First-principles data

* β-tridymite SiO2 (P63/mmc), +1.5% shear strain between [11-20] and [0001]: r2SCAN meta-GGA energy relative to the unstrained structure 0.632 meV atom⁻¹, shear stress τ 0.740 GPa
* MnHg₃Se₄ (P4̄3m), (111) in-plane biaxial strain of -0.5%: MACE-MPA-0 (machine-learned potential) energy relative to the unstrained structure 0.317 meV atom⁻¹, mean in-plane normal stress in the tension-positive convention -0.344 GPa
* Cd₂Zn₃S₃Se₂ (R3m), under uniaxial strain of +2.4% in the [0001] direction: Stillinger-Weber (force field) energy relative to the unstrained structure 4.649 meV atom⁻¹, uniaxial stress (+ tensile, − compressive) 2.685 GPa
* Ti₅In₄ (I4/mmm), [100]–[001] shear strain: +2.25%: PET-OMat-S (machine-learned potential) energy relative to the unstrained structure -0.287 meV atom⁻¹, shear stress τ 1.248 GPa
* BeZnHg₃Te₅ (Pm), (001) in-plane biaxial strain of -3%: r2SCAN meta-GGA energy relative to the unstrained structure 14.56 meV atom⁻¹, mean in-plane normal stress in the tension-positive convention -2.500 GPa
* α-Ti, [0001]–[112̄0] shear strain: +4.5%: GFN1-xTB (tight binding) energy relative to the unstrained structure 5.215 meV atom⁻¹, shear stress τ 2.064 GPa
* Sr2LuBiO6 (C2/m), +1.6% biaxial strain in the (010) plane, other dimensions held: DFT (PBEsol) energy relative to the unstrained structure 6.688 meV atom⁻¹, mean in-plane normal stress in the tension-positive convention 4.802 GPa
* BaAgGa₃ (I4mm), [001]–[100] shear strain: +3.38%: PET-OMat-S (machine-learned potential) energy relative to the unstrained structure 2.432 meV atom⁻¹, shear stress τ 0.946 GPa
* fluorite-type AuIn₂, (110) biaxial strain, ε_∥ = +3%, ε_⊥ = 0: TM (remark: doubtful) energy relative to the unstrained structure 19.00 meV atom⁻¹
* Be₂Zn₂STe₃ (R3m), [112̄0]–[0001] shear strain: +1.12%: r2SCAN meta-GGA energy relative to the unstrained structure 0.276 meV atom⁻¹, shear stress τ 0.339 GPa
* cubic CsPbCl₃ (Pm3̄m), (001) in-plane biaxial strain of +1%: DFT (PBEsol) energy relative to the unstrained structure 1.191 meV atom⁻¹, mean in-plane normal stress in the tension-positive convention 0.611 GPa
* Cd₄Zn₄Se₇Te (P3m1), [112̄0]–[0001] shear strain: +4.5%: r2SCAN meta-GGA energy relative to the unstrained structure 2.531 meV atom⁻¹, shear stress τ 0.679 GPa
* Ni3Fe (Pmmn), -2% biaxial strain in the (001) plane: SevenNet-0 (machine-learned potential) energy relative to the unstrained structure 7.252 meV atom⁻¹, mean in-plane normal stress in the tension-positive convention -5.422 GPa
* Ir₃CuAl₆ (P3m1), (0001) in-plane biaxial strain of +2%: MACE-MPA-0 (machine-learned potential) energy relative to the unstrained structure 11.77 meV atom⁻¹, mean in-plane normal stress in the tension-positive convention 5.863 GPa
* InAu₂Sb (P4/mmm), under uniaxial strain of +1% in the [100] direction: PET-MAD-S 1.6 (machine-learned potential) energy relative to the unstrained structure -0.175 meV atom⁻¹, uniaxial stress (+ tensile, − compressive) -0.194 GPa
* Gd2S3-type Y₂O₃, (001) biaxial strain, ε_∥ = +1.6%, ε_⊥ = 0: DFT (PBEsol) energy relative to the unstrained structure 7.390 meV atom⁻¹, mean in-plane normal stress in the tension-positive convention 5.949 GPa
* hexagonal ZnS, (112̄0) in-plane biaxial strain of -1.5%: Stillinger-Weber (force field) energy relative to the unstrained structure 2.942 meV atom⁻¹, mean in-plane normal stress in the tension-positive convention -1.693 GPa
* In₂Al₃PAs₄ (Imm2), (001) in-plane biaxial strain of +1%: MACE-MPA-0+D3(BJ) (machine-learned potential) energy relative to the unstrained structure 1.147 meV atom⁻¹, mean in-plane normal stress in the tension-positive convention 0.746 GPa
* Y2NiGe3 (P6/mmm), +1.5% biaxial strain in the (11-20) plane: PET-OMat-S (machine-learned potential) energy relative to the unstrained structure 4.402 meV atom⁻¹, mean in-plane normal stress in the tension-positive convention 2.319 GPa
* MnIrCoAl (P4/nmm), +2.4% axial strain along [001] at fixed cross-section: rVV10 energy relative to the unstrained structure 5.924 meV atom⁻¹, uniaxial stress (+ tensile, − compressive) 5.921 GPa
* PNO2F6 (C2/m), -2% biaxial strain in the (001) plane: BLYP+D3(BJ) energy relative to the unstrained structure 1.724 meV atom⁻¹, mean in-plane normal stress in the tension-positive convention -1.322 GPa
* Zn2SiO4-V (Imma), +3% biaxial strain in the (001) plane: DFT (PBEsol) energy relative to the unstrained structure 12.90 meV atom⁻¹, mean in-plane normal stress in the tension-positive convention 6.552 GPa
* Co₇Sn (Fm3̄m), under uniaxial strain of +0.8% in the [110] direction: DFT (PBEsol) energy relative to the unstrained structure 0.501 meV atom⁻¹, uniaxial stress (+ tensile, − compressive) 1.740 GPa
* FeIr2Co (Pmmn), +1% biaxial strain in the (001) plane: r2SCAN meta-GGA (remark: doubtful) energy relative to the unstrained structure 3.723 meV atom⁻¹, mean in-plane normal stress in the tension-positive convention 4.479 GPa